First-principles data

Q: What does r²SCAN+rVV10 give for a free-standing (210) film of 8 cation layers cut from antipolar orthorhombic (Pbca) Hf0.5Zr0.5O2 (indexed on a 10.0 × 5.2 × 5.1 Å cell, Hf and Zr in alternate planes, bare) (remark: not checked against measurements)?
A: The mean nearest-neighbor cation–anion distance in cation layer 7 from the face with higher E_vac is 2.137 Å and the mean nearest-neighbor cation–anion distance in cation layer 8 from the face with higher E_vac is 2.069 Å.

Q: What does r²SCAN+rVV10 give for a free-standing (011) film of 8 cation layers cut from polar orthorhombic (Pca21) ZrO2 (polar axis c, with 3 HCl taken up on each face per 38 Å² cell) (remark: not checked against measurements; it may have no barrier to the lower form; only metastable)?
A: The layer-averaged bond length for cation layer 7 (layer 1 at the positive polar face) is 2.172 Å and the layer-averaged bond length for cation layer 8 (layer 1 at the positive polar face) is 2.221 Å.